Calculated properties

r2SCAN with HSE06 band edges predicts that interstitial O in wolframite InTaO4 (space group P2/c) (in the growth that favours it most) has a formation energy at the VBM for charge state +2 of 1.20 eV, a formation energy at the VBM for charge state +1 of 1.84 eV, a formation energy at the VBM for charge state 0 of 3.09 eV, a formation energy at the VBM for charge state -1 of 6.25 eV and a formation energy at the VBM for charge state -2 of 8.84 eV.

r2SCAN+rVV10 with HSE06 band edges predicts that a vacancy on the Ge sublattice in chalcopyrite cadmium germanium diarsenide (in the growth that favours it most) has a formation energy at the VBM for charge state +2 of 1.67 eV, a formation energy at the VBM for charge state +1 of 1.88 eV, a formation energy at the VBM for charge state 0 of 1.64 eV, a formation energy at the VBM for charge state -1 of 2.49 eV, a formation energy at the VBM for charge state -2 of 3.17 eV and a formation energy at the VBM for charge state -3 of 4.09 eV.

r2SCAN+rVV10 with HSE06 band edges predicts that a Nd-for-In substitution in Cu₂InAlTe₄ (space group #82) (in the growth that favours it most) has a formation energy at the VBM for charge state 0 of 1.66 eV, a formation energy at the VBM for charge state -1 of 3.42 eV and a formation energy at the VBM for charge state -2 of 4.77 eV.

r2SCAN with HSE06 band edges predicts that a Tm-for-Ca substitution in Ba₂CaWO₆ (barium calcium tungsten oxide) (space group #87) (in the growth that favours it most) (remark: further charges may be stable) has a formation energy at the VBM for charge state +1 of -3.95 eV and a formation energy at the VBM for charge state 0 of 0.01 eV.